We ran r2SCAN on Co3Ti2Y (P4/mmm) and found that its lattice parameter a is 2.981 Å and its length of lattice vector c is 9.807 Å.